First-principles data

| Compound | Space group | System | Functional | Remark | Result | expt. |
|---|---|---|---|---|---|---|
| Ca3B2O4F4 | C2 | - | r2SCAN | - | density 2.93 g cm⁻³; energy relative to competing phases 34 meV/atom; cohesive energy of the solid 6.08 eV/atom | - |
| orthorhombic LaCuGa | #62 | - | r²SCAN+rVV10 | - | bulk modulus K 62 GPa | - |
| orthorhombic ScNiAlSi | #36 | - | PBE | - | density 4.41 g cm⁻³; cohesive energy of the solid 4.93 eV/atom; density of states at the Fermi level 0.38 per eV per atom | - |
| tetragonal Li₃I₂Cl | #119 | - | r²SCAN+rVV10 | - | density 3.13 g cm⁻³; energy relative to competing phases 28 meV/atom; cohesive energy of the solid 3.10 eV/atom | - |
| rhombohedral Mn₇TeO₁₂ | #148 | - | r2SCAN | - | average volume per atom 11.1 Å^3/atom | - |
| Mn2NiPtSb2 | R3m | - | r2SCAN | - | average volume per atom 18.5 Å^3/atom | - |
| rhombohedral BiGaO₃ | #161 | - | r2SCAN | - | density 8.95 g cm⁻³; energy relative to competing phases 51 meV/atom; cohesive energy of the solid 4.38 eV/atom | - |
| monoclinic YCCl | #12 | - | r²SCAN+rVV10 | - | magnetic moment per atom 0.00 μB per atom | - |
| trigonal BaMnIrO₆ | #149 | - | r2SCAN | - | density 6.15 g cm⁻³; energy relative to competing phases -14 meV/atom; cohesive energy of the solid 5.06 eV/atom | - |
| tetragonal Ag₂FeCl₄ | #121 | - | r²SCAN+U | the magnetic order is undecided | magnetic moment per atom 0.57 μB per atom | - |
| tetragonal KMn₂AsS | #107 | - | r²SCAN+rVV10 | - | density 3.82 g cm⁻³; energy relative to competing phases -33 meV/atom; cohesive energy of the solid 3.73 eV/atom | - |
| cubic RhBi₂ | #205 | - | r2SCAN | - | density 11.67 g cm⁻³; energy relative to competing phases 106 meV/atom; cohesive energy of the solid 3.45 eV/atom; density of states at the Fermi level 0.83 per eV per atom | RhBi2 (α, P21/c): density = 11.86 g/cm³ (pycnometric) |
| cubic ScCo₂As | #225 | - | r2SCAN | - | density 7.54 g cm⁻³; energy relative to competing phases 397 meV/atom; cohesive energy of the solid 4.49 eV/atom; density of states at the Fermi level 0.13 per eV per atom | - |
| SrCaCuH6 | P4/nmm | - | PBEsol | - | average volume per atom 10.2 Å^3/atom | - |
| Co3P | Cmcm | - | r2SCAN | - | density 7.69 g cm⁻³; cohesive energy of the solid 4.63 eV/atom; density of states at the Fermi level 0.441 per eV per atom | - |
| monoclinic Li₅BiS₄ | #11 | - | r²SCAN+rVV10 | - | average volume per atom 18.4 Å^3/atom | - |
| monoclinic BaMn₃O₄ | #12 | - | r²SCAN+U | - | magnetic moment per atom 0.00 μB per atom | - |
| orthorhombic MnBeB | #62 | - | r2SCAN | - | formation energy from the elements -0.34 eV/atom | - |
| beta-zirconium(II) iodide | - | - | r²SCAN+D3 | - | density 5.93 g cm⁻³; energy relative to competing phases -51 meV/atom | - |
| cubic Na₂BeF₄ (disodium tetrafluoroberyllate) | #227 | - | r2SCAN | - | density 2.89 g cm⁻³; energy relative to competing phases 63 meV/atom; cohesive energy of the solid 4.54 eV/atom | Na2BeF4 (γ (orthorhombic), Pnma): density = 2.48 g/cm³ |
| Li7P5 | I-42m | - | LAK | - | average volume per atom 16.2 Å^3/atom | - |
| tetragonal YAg₃O | #129 | - | r2SCAN | - | density 7.66 g cm⁻³; cohesive energy of the solid 4.39 eV/atom; density of states at the Fermi level 0.233 per eV per atom | - |
| monoclinic LiCoFeO₃ | #12 | gap: HSE06, wavelength: 589, thickness: 500 | r²SCAN+U with independent particles and HSE06's gap | - | ε_∞ (IPA) 4.82 | - |
| Ac2VTcO6 | R-3 | - | r2SCAN | - | highest magnetic moment on any atom 1.79 μB; spontaneous magnetization 0.00 T; energy advantage of parallel spin alignment over the best alternative arrangement -268 meV per magnetic atom | - |